CaAu2Si (Cmcm) by r2SCAN → wavelength of the dip in reflectivity 620 nm, reflectivity at the dip wavelength 41 %
Ca$_{6}$Te$_{5}$ (C2/m) by r2SCAN+rVV10 → calculated minimum direct band gap with spin-orbit coupling 0.56 eV
TiZrTe (Pnma) by r2SCAN → Ti NQCC (absolute value) 16.3 MHz, maximum titanium nuclear quadrupole resonance (NQR) frequency 3.18 MHz, main component V$_{zz}$ of the EFG tensor at Te 6.11 ×10²¹ V/m², η$_{Q}$(Te) 0.74
GaZn$_{2}$La$_{3}$ (Cmmm) by r2SCAN → main component V$_{zz}$ of the EFG tensor at Zn -0.38 ×10²¹ V/m², η$_{Q}$(Zn) 0.25, Zn NQCC (absolute value) 1.11 MHz, maximum zinc nuclear quadrupole resonance (NQR) frequency 0.330 MHz, main component V$_{zz}$ of the EFG tensor at Ga -1.60 ×10²¹ V/m², η$_{Q}$(Ga) 0.61
Cu$_{3}$Ba$_{7}$ (P6$_{3}$mc) by r2SCAN → Ba 5d projected DOS at the Fermi level (states/eV per Ba atom) 1.00, Cu 3d projected DOS at the Fermi level (states/eV per Cu atom) 0.043
SrB$_{4}$Se$_{7}$ (Pmn2$_{1}$) by HSE06 → calculated smallest direct gap 3.17 eV, calculated band gap with SOC 3.07 eV
BaMgIn2Ga (I-4m2) by r2SCAN → real part of the dielectric function at 633 nm -3.0, imaginary part of the dielectric function at 633 nm 29
ordered K$_{0.5}$Na$_{0.5}$InBr$_{3}$ (R3) by r2SCAN+rVV10 → average partial charge on potassium by Bader partitioning 0.85 e, average partial charge on sodium by Bader partitioning 0.89 e, average partial charge on indium by Bader partitioning 1.14 e, average partial charge on bromine by Bader partitioning -0.67 e